Formula	Symmetry	System	Functional	Remark	Result	lab value
Sc₅InYN₇	Cm, monoclinic	+2% biaxial strain in the (001) plane	DFT (PBE)	-	average volume per atom 12.6 Å³ per atom	-
NaCl-type NdS	-	+2.4% uniaxial strain along [001]	DFT (PBE)	without LO-TO splitting	ω_max(Γ) 242 cm⁻¹	-
AlN	P6₃/mmc, hexagonal	-	GW (G0W0 from PBE)	-	calculated band gap 3.26 eV	AlN (wurtzite, P63mc): band gap 6.02 eV (298 K)
W₂AlLiO₈	P2, monoclinic	-2.25% biaxial strain in the (100) plane	DFT (PBE)	-	strain energy per atom 10.11 meV atom⁻¹; avg. in-plane stress (+ = tension) -6.585 GPa	-
InSc₄YN₆	Cm, monoclinic	+2% biaxial strain in the (100) plane, other dimensions held	HSE06 hybrid DFT	-	calculated minimum vertical band gap 1.684 eV	-
TiCoPSb	P3m1, trigonal	at 2 GPa	DFT (PBEsol)	-	average volume per atom 15.6 Å³ per atom	-
WCdPb₂O₆	Imm2, orthorhombic	-	DFT (PBEsol)	-	softest optical mode frequency at q = 0 (negative if unstable) -79.59 cm⁻¹	-
NiAl	R-3m, rhombohedral	-	DFT (PBE)	doubtful	⟨vF⟩ 6.189 10⁵ m/s	-
Fe₈NbHf₃	P3m1, trigonal	+0.8% uniaxial strain along [0001]	DFT (PBE)	-	lattice parameter a 4.895 Å; lattice constant c 8.046 Å; density ρ 10.69 g/cm³; mean nearest-neighbour (NN) spacing 2.577 Å; minimum first-shell distance around Hf 2.840 Å; largest Hf–ligand distance in the first coordination shell 3.037 Å	-
Ni₂CoFe	Pmm2, orthorhombic	-	MACE-MPA-0 (machine-learned potential)	-	compression modulus 191 GPa	-
V6GeSi	Pm-3	-	r2SCAN+rVV10	-	DOS within ~0.2 eV of EF 1.347 states/eV per atom	-
Bi₃Sr₄	I-43d, cubic	+2.4% shear strain between [110] and [001]	DFT (PBE)	-	mean nearest-neighbour (NN) spacing 3.407 Å; minimum first-shell distance around Bi 3.404 Å; largest Bi–ligand distance in the first coordination shell 3.705 Å	-
NbHfN₂	P-1, triclinic	-	r2SCAN meta-GGA	-	lattice parameter a 3.147 Å; lattice parameter b 5.433 Å; lattice constant c 5.597 Å; density ρ 11.07 g/cm³; mean nearest-neighbour (NN) spacing 2.190 Å	-
SiGeO4	F-43m	-	DFT (PBEsol)	doubtful	hole effective mass (harmonic mean over directions) 1.695 mₑ	-
WTiNa₂O₆	P4/mmm, tetragonal	-	r2SCAN meta-GGA	-	formation energy per atom -2.59 eV per atom	-
rock-salt SnP	Fm-3m	-	DFT (PBE)	-	formation energy per atom -0.03 eV per atom	-
PbPdS2	Imma	at 2 GPa	DFT (PBEsol)	-	average volume per atom 20.5 Å³ per atom	-
NaLuSSe	I4₁md, tetragonal	+1.5% uniaxial strain along [110], other dimensions held	PBE+D3	-	average electron effective mass 0.37 mₑ	-
TiHfPbSrO₆	Pmm2, orthorhombic	-2.4% uniaxial strain along [100]	DFT (PBEsol)	-	largest Sr–ligand distance in the first coordination shell 3.135 Å; average Poisson strain 0.800 %	-
matlockite-type BaFCl	P4/nmm	-0.5% uniaxial strain along [110]	HSE06@PBE	-	calculated minimum vertical band gap 6.859 eV	-
nisbite (NiSb₂)	-	-1.6% biaxial strain in the (010) plane	DFT (PBEsol)	-	DOS within ~0.2 eV of EF 0.409 states/eV per atom; strain energy per atom 6.813 meV atom⁻¹; avg. in-plane stress (+ = tension) -3.319 GPa	-
Hg₂La	P6/mmm, hexagonal	-3% biaxial strain in the (0001) plane	PET-OMat-S (machine-learned potential)	without LO-TO splitting	ω_max(Γ) 126 cm⁻¹	-
Al₂CuTi	P4/mmm, tetragonal	-	DFT (PBEsol)	-	average volume per atom 14.3 Å³ per atom	-
Al₂Ag₃Ni₃	Pmm2, orthorhombic	-2% biaxial strain in the (001) plane	EAM (force field)	-	strain energy per atom 5.481 meV atom⁻¹; avg. in-plane stress (+ = tension) -2.931 GPa	-
NiPdCoFe₃	P4mm, tetragonal	-	DFT-LDA	-	DOS within ~0.2 eV of EF 1.101 states/eV per atom; degree of spin polarisation around EF -64.92 %; largest atomic spin magnetic moment 2.695 μB	-
VMoC₂	R-3m, rhombohedral	-	SCAN	-	DOS within ~0.2 eV of EF 0.547 states/eV per atom; ⟨vF⟩ 5.257 10⁵ m/s	-
In2Al2PSb3	R3m	-	r2SCAN meta-GGA	-	average volume per atom 29.8 Å³ per atom	-
ordered MnS₀.₅Te₀.₅	R3m, rhombohedral	+1.5% shear strain between [0001] and [11-20]	DFT (PBE)	-	DOS within ~0.2 eV of EF 0.533 states/eV per atom; ⟨vF⟩ 1.782 10⁵ m/s; degree of spin polarisation around EF -48.71 %; largest atomic spin magnetic moment 4.346 μB; strain energy per atom 0.145 meV atom⁻¹; shear stress 0.164 GPa	-
ordered InP₀.₇₅As₀.₂₅	Amm2, orthorhombic	+1.5% shear strain between [100] and [001]	DFT (PBE)	-	mean nearest-neighbour (NN) spacing 2.589 Å; minimum first-shell distance around In 2.577 Å; largest In–ligand distance in the first coordination shell 2.650 Å	-
Au2SnBi	P-6m2	-	MACE-MPA-0 (machine-learned potential)	-	polycrystalline shear modulus in the Voigt-Reuss-Hill approximation 12.24 GPa; polycrystalline Young's modulus (Hill) 34.62 GPa; c11 81.19 GPa; c12 65.08 GPa; c13 56.64 GPa; c33 88.79 GPa	-
ordered CuGa₀.₅Al₀.₅O₂	P-3m1, trigonal	+1% uniaxial strain along [11-20], other dimensions held	revTPSS	doubtful	hole effective mass (harmonic mean over directions) 2.985 mₑ	-
TiSiO4	F-43m	at 3 GPa	GW (G0W0 from PBE)	-	calculated band gap 7.20 eV	-